DFT results

Formula & Symmetry & Method & Remark & Alloy formation enthalpy from the R-3m parent compounds ScCuO2 and ScRbO2 [meV atom⁻¹] \\
\hline
Sc3RbCu2O6 & C2/m & WC & doubtful: it includes the strain energy of another functional's geometry & 136.8 \\